DFT results

When anatase TiO2 with 4 Sb for Ti and 1 Ti vacancy in 12 formula units (lowest arrangement found, stress-free) is calculated with HSE06 on r2SCAN+rVV10 geometries (remark: the same calculation in r2SCAN+rVV10 missed its lab check; the rutile cell can't hold a distortion that may lower it; these methods wrongly put other TiO2 phases below rutile), the total energy referenced to the rutile polymorph is -13.0 meV per formula unit. We ran rev-vdW-DF2 on an adsorbed Cl atom on the Si-terminated NiSi$_{2}$(111) surface precovered with 5.2 CH$_{2}$CHCH$_{2}$/nm² (periodic surface cell of 1.15 square nanometres) (remark: this method missed its lab check on clean surfaces; the surface itself rearranges; the layer has a lower arrangement that the search missed; the search may have missed a lower arrangement of the layer) and found that its adsorption energy ΔE$_{ads}$ (exothermic negative) is -3.57 eV and its ΔE$_{ads}$ relative to the clean surface (positive = weaker adsorption) is 0.00 eV.